Simulation summary

alpha-quartz GeO2 [P3121], Pd on Ge's site; DD-RSH-CAM; Pd–O nearest-neighbour bond length for charge +4 1.88 Å; Pd off-site displacement, q = +4 1.67 Å; Pd–O nearest-neighbour bond length for charge +3 1.84 Å; Pd off-site displacement, q = +3 1.56 Å; Pd–O nearest-neighbour bond length for charge 0 1.86 Å; Pd off-site displacement, q = 0 0.09 Å
rhombohedral lanthanum aluminate, Pd in an interstitial position; HSE06; Pd–O nearest-neighbour bond length for charge +2 1.97 Å; Pd–O nearest-neighbour bond length for charge +1 2.09 Å; Pd–O nearest-neighbour bond length for charge 0 2.10 Å
HfZrO4 [P21], Pd on Zr's site, an ordered alloy; DD-RSH-CAM (remark: this charge state isn't settled); Pd–O nearest-neighbour bond length for charge -4 2.06 Å; Pd off-site displacement, q = -4 1.17 Å
tetragonal zirconium silicate (ZrSiO4) [I4_1/amd], Pd in an interstitial position; HSE06; Pd–O nearest-neighbour bond length for charge +4 1.96 Å; Pd–O nearest-neighbour bond length for charge +3 1.94 Å; Pd–O nearest-neighbour bond length for charge +2 1.94 Å; Pd–O nearest-neighbour bond length for charge +1 2.03 Å; Pd–O nearest-neighbour bond length for charge 0 2.06 Å; Pd–Si nearest-neighbour bond length for charge -2 2.22 Å
ferroelectric lithium tantalate [R3c], substitutional Pd impurity at the Li site; HSE06; Pd–O nearest-neighbour bond length for charge 0 2.15 Å; Pd off-site displacement, q = 0 0.09 Å; Pd–O nearest-neighbour bond length for charge -1 2.06 Å; Pd off-site displacement, q = -1 0.74 Å